compound & space group & theory & remark & energy of mixing from AcOBr and AcOCl in the P4/nmm structure [meV/atom] \\
\hline
Ac2O2BrCl & P4mm & LDA & doubtful: it includes the strain energy of another functional's geometry & 5.965 \\